Computed values

When a neutral nitrogen monovacancy (V_{N}) in Ti4C3N (R-3m, No. 166) (32 atoms/cell) is calculated with r²SCAN, the DOS near E_F (about ±0.4 eV) is 0.221 states/eV per atom.
We ran HSE06@PBE on the (110) surface plane of chalcopyrite AgGaSe2 (I-42d, No. 122) (slab thickness = 4.3 Å) and found that its valence band maximum below the vacuum level is 6.69 eV.
We ran r²SCAN on a vanadium substitutional on zirconium in AlZr (P-6m2, No. 187) (1/18 substitution) and found that its DOS near E_F (about ±0.4 eV) is 0.938 states/eV per atom.
When the (001) surface plane of beta-FeB (Pnma, No. 62) (slab thickness = 8.0 Å) is calculated with GGA-PBE, the DOS near E_F (about ±0.2 eV) is 0.639 states/eV per atom, the DOS spin polarization near E_F is -33.24 % and the largest on-site spin moment is 1.963 Bohr magnetons.
We ran Stillinger-Weber (force field) on ordered Zn0.25Cd0.75Te0.25Se0.75 (R3m, No. 160) and found that its cell volume per atom is 27.9 Å3/atom.
When ordered Ge0.375Si0.625 (Pm, No. 6) is calculated with r²SCAN, the calculated largest E_g near the Fermi energy is 0.755 eV and the calculated E_LUMO − E_HOMO is 0.755 eV.
When the (010) surface plane of MoP2 (Cmc21, No. 36) (slab thickness = 16.7 Å) is calculated with GGA-PBE, the WF is 4.93 eV.
We ran GGA-PBE on the neutral selenium self-interstitial (Se_{i}) in Ti2ZrSSe5 (P3m1, No. 156) (vs. pure elements, 36 atoms/cell) (remark: doubtful: it includes the strain energy of another functional's geometry) and found that its energy of formation is 2.63 eV.
We ran GGA-PBEsol on W4Re (R-3m, No. 166) and found that its cell parameter a is 4.441 angstrom, its c-axis lattice parameter is 13.59 angstrom, its crystal density is 19.78 g/cm^3, its mean NN distance is 2.711 angstrom and its shortest interatomic contact is 2.705 angstrom.
When the (100) surface plane of MgCuP (Pnma, No. 62) (slab thickness = 9.7 Å) is calculated with DFT-LDA, the WF is 2.46 eV.
We ran r²SCAN on a neutral aluminum monovacancy (V_{Al}) (site 2 of 2) in Sc3InAl2N6 (P3m1, No. 156) (48 atoms/cell) (remark: doubtful: the moment doesn't fit the electron count, so bands are partly filled on this k-mesh) and found that its total spin moment m_s of the cell is 2.692 Bohr magnetons and its largest on-site spin moment is 0.469 Bohr magnetons.
When the (010) surface plane of NiCuAl (Imm2, No. 44) (slab thickness = 5.0 Å) is calculated with AM05, the WF is 4.16 eV.
We ran PBE+D3(BJ) on ordered Hf0.5Zr0.5STe (Pm, No. 6) and found that its heat of formation is -1.26 eV/atom.
We ran GGA-PBEsol on K3NaTeSeO8 (P3m1, No. 156) and found that its direction-averaged optical dielectric constant is 2.667, its orientationally averaged refractive index in the long-wavelength limit is 1.633 and its birefringence (n_e − n_o) is 0.021.
When the (11-20) surface plane of NiCo2Ge2 (P3m1, No. 156) (slab thickness = 7.7 Å) is calculated with DFT-LDA, the mean NN distance is 2.314 angstrom, the film thickness measured between the outermost atomic centers is 5.991 angstrom and the shortest interatomic contact is 2.208 angstrom.
We ran GGA-PBE on gold at a substitutional site (Au_{Ru}) in fcc Ru (1/27 substitution) and found that its substitution energy is 0.58 eV.